r2SCAN+rVV10//rev-vdW-DF2 run on the reaction TiF4* + Al* → TiF3* + AlF* on Al-terminated Al3Ti(110) precovered with 17.1 Al per nm², 1.4 nm² cell (remark: the same calculation in rev-vdW-DF2 missed its lab check on clean surfaces' barriers; a structure isn't fully relaxed; the surface itself rearranges; the clean surface's value is doubtful; the barrier may be too low, as DFT didn't follow the whole path; DFT didn't follow the whole path; it binds differently on the clean surface) finished: TS energy shift, covered minus clean surface, gas-referenced = 1.59 eV
r2SCAN+rVV10 with HSE06 band edges run on Bi3 Sb1 Te6 (space group R-3m), N at the Te position, ordered alloy, Wyckoff position 6c with 3 Bi neighbors at an average distance of 3.07 Å, chemical potentials of the pure elements (remark: a lower state may be missing; not checked against measurements) finished: defect formation energy at mid-gap = 2.53 eV, lowest-formation-energy charge state at midgap = -1 e
ωB97M-V/SMD//B3LYP-D4 with 12 explicit outer waters run on reaction [Ce(C₂O₄)(H₂O)₆]²⁺ ⇌ [Ce(C₂O₄)(OH)(H₂O)₅]⁺ + H⁺ in aqueous solution, ligand, in any protonation state: oxalate (remark: this method missed its lab check; the method's mean absolute error on like measurements is 1.6 log units) finished: acid ionization constant (pK_a) at 25 °C = 5.7, standard reaction Gibbs energy at 25 °C = 32.6 kJ/mol
r2SCAN on r2SCAN+rVV10 geometries run on wurtzite ZnO(10-10) hydroxylated to 3.0 terminal and 3.0 bridging OH plus 3.0 adsorbed H₂O per nm², C atom (in C2H5S; bonded to 3 H and C) of reacted EtSH (split into C2H5S (on Zn) and H2O (with OH from the slab, with no bond to the surface)), adsorbed at a surface density of 0.75 × 10¹⁴ per cm² (remark: other products may be lower) finished: ground-state partial charge on C from Bader analysis = 0.06 e, final-state Bader charge of C, including the core-hole charge = -1.09 e, increase in the adsorbate's Bader electron population with the core hole (an overestimate of the charge transfer) = 0.14
CCSD(T)//ωB97X-D3(BJ) run on gas-phase dissociative electron attachment e⁻ + ZnMe(NC4H8) → Zn(NC4H8)⁻ + CH3, ligand: pyrrolidino (remark: not checked against measurements) finished: 0 K thermochemical limit for the reaction = 1.86 eV
HSE06 on r2SCAN geometries run on amorphous In-Zn oxide (In:Zn = 1:1), In atom (neighbours O at 2.08, 2.09, 2.12 and 2.35 Å; H at 1.91 Å; nearest metal Zn at 3.03 Å; 1.91 Å from the defect) at an O vacancy holding one H (charge 0; as H on metal; the missing O was bonded to 1 In and 2 Zn; nearest metals Zn at 1.6 Å, In at 2.1 Å, Zn at 2.3 Å, In at 2.9 Å and Zn at 3.4 Å) (remark: not checked against measurements; a learned potential made the glass; this method's Ga and In couplings were 30 to 70% too small in two measured radicals; the isotropic part lacks core polarization; this form is never the stable one in HSE06) finished: a_iso(¹¹⁵In) = 198 MHz, smallest-magnitude principal value of the ¹¹⁵In hyperfine tensor = 187 MHz, ¹¹⁵In hyperfine interaction along the principal axis of second-strongest coupling = 187 MHz, largest-magnitude principal value of the ¹¹⁵In hyperfine tensor = 218 MHz
r2SCAN on r2SCAN+rVV10 geometries run on amorphous Si₄₄O₆₆ (SiOₓ, x = 1.5), one He atom, at one cell's bottleneck, in a ring of 7 Si and 7 O atoms, centred 2.3 Å from the nearest atom of the undisturbed glass, closest contact He to O 2.42 Å (remark: not checked against measurements; the glass is a bond-switching model) finished: percolation barrier for permeation through the glass, measured from the free gas = 0.21 eV, overall diffusion barrier along the optimal minimum-energy path (MEP) through the glass, referenced to the lowest-energy site = 0.22 eV
r2SCAN meta-GGA run on Y at the Σ11 (332)[1-10] symmetric tilt grain boundary in bcc Mo, substituting for Mo 3.8 Å from the boundary plane, one solute atom per 0.93 nm² (remark: this method missed its lab check) finished: E_seg relative to a substitutional site in bulk Mo (negative if bound) = -0.33 eV
r2SCAN meta-GGA run on polar orthorhombic (Pca21) HfO2 with Sn on 6.25% of the cation sites, (001) film at 0% biaxial strain, one quasi-random Hf30Sn2O64 cell, uniform polarization reversal through the tetragonal structure (remark: the same calculation in r2SCAN+rVV10 missed its lab check; real films switch at far lower fields) finished: forward intrinsic coercive field (maximum-slope estimate from the switching path) = 19.6 MV/cm, theoretical intrinsic coercivity from the steepest slope of the polarization-reversal path, backward = 19.8 MV/cm
LAK on r2SCAN geometries run on 3C-SiC (F-43m) with V on 3.12% of the C sites (1.5×10²¹ cm⁻³), periodic array of neutral dopants, at the undoped r2SCAN lattice, site symmetry 3m, no spin-orbit coupling (remark: not checked against measurements; one dopant per cell can't show mixed charge states) finished: host-band free-carrier count per dopant = 0.00
RPBE on rescaled r2SCAN geometries run on IrSi (space group Pnma), I trapped at a vacancy of Ir, I next to 6 Si and 4 Ir, including the vacancy's formation, I taken from HI with release of H2, removed Ir referred to the pure element (remark: not checked against measurements) finished: energy of solution ΔE_sol (ZPE not included) = 5.47 eV, ZPE-corrected solution energy (ZPE from r2SCAN) = 5.49 eV
GGA-PBEsol run on Ruddlesden-Popper-type Sr₅Ti₄O₁₃ with calcium substituting for 4 of the strontium atoms in 2 formula units, lowest-energy arrangement found, stress-free, space group C2221, axes of the ideal Ruddlesden-Popper cell with a ≤ b (remark: the same calculation in PBEsol on the r2SCAN+rVV10 structure missed its lab check) finished: high-frequency dielectric constant along a = 5.89, clamped-ion permittivity along the b axis = 5.89, ε_∞ along c = 5.68